ωB97X-D3(BJ) predicts that gaseous Hf(SiMe3)(OMe)3⁻ (doublet, anion of: trimethoxo(trimethylsilyl)hafnium) (remark: the ion is at best metastable) has a largest O-Hf-Si angle of 146 degrees.